Zr-alloyed CaTiO$_{3}$ perovskite with 7 Zr on the Ti sublattice per 8 formula units, single-domain crystal at 0 K modeled by one zero-stress SQS, strain held fixed, space group P$\bar{1}$, pseudocubic lattice constants a ≤ b ≤ c | LDA (remark: the same calculation in r2SCAN+rVV10 missed its lab check; r2SCAN+rVV10 overestimates undoped CaTiO3's permittivity) | average static dielectric constant 52.9 | static k-value in the a direction 75.6 | static dielectric constant along b 41.5 | ε$_{c}$(0) 41.6
Pca2₁ Hf$_{0.5}$Zr$_{0.5}$O$_{2}$ with 6.25% Gd on cation sites, compensated by vacancies on 1.56% of O sites, (111)-oriented film at -2% biaxial strain, single Hf$_{15}$Zr$_{15}$Gd$_{2}$O$_{63}$ special quasirandom structure | LDA (remark: not checked against measurements) | mean static relative permittivity at constant strain 22.5 | film k value (static, out-of-plane, fixed strain) 23.0 | ε$_{∞}$ (mean) 5.28 | static dielectric constant along the long a axis at fixed strain 19.3 | κ along b (static, fixed strain) 23.6 | ε$_{cc}$(0) at fixed strain, c being the polar axis 24.7